Simulation summary

formula  space group  system  experiment  theory  remark  surface energy [J/m²]
TiGeSi  C2/c  (010) surface, 8.4 Å film  -  PBEsol  -  1.69
AgLiF2(110) slab  I-42d, no. 122  5.5 Å film  -  PBE  -  0.27
tricobalt boride(010) slab  Pnma, no. 62  9.8 Å film  -  SevenNet-l3i5 (machine-learned potential)  -  2.88
Nb5Se2S2(001) slab  C2/m, no. 12  13.8 Å film  -  PET-MAD-S 1.6 (machine-learned potential)  -  0.69
FeNi(11-20) slab  P-6m2, no. 187  7.4 Å film  -  PET-OMat-S (machine-learned potential)  -  2.42
WTiO5(100) slab  Pmn2_1, no. 31  7.6 Å film  -  PBEsol  -  0.52
half-Heusler PtTiGe(110) slab  -  10.6 Å film  -  PET-OMAD-S (machine-learned potential)  -  2.01
Al5PAs3Sb(010) slab  Cm, no. 8  8.1 Å film  -  r²SCAN+D3(BJ)  doubtful: it includes the strain energy of another functional's geometry  0.94
ferrite (iron)  -  (001) surface, 11.3 Å film  Fe (Im-3m): mean surface energy = 1.95 J/m² (in ultra high vacuum or helium)  MACE-MPA-0 (machine-learned potential)  -  2.50
silica(010) slab  Pna2_1, no. 33  10.7 Å film  SiO2 (phase not stated): mean surface energy = 0.287 J/m² (surface free energy in vacuo)  PW91  -  2.04
InBP2(11-20) slab  R3m, no. 160  7.3 Å film  -  PBEsol  -  0.25
CsCl-type TiRu(110) slab  -  8.7 Å film  -  revPBE  doubtful: it includes the strain energy of another functional's geometry  2.46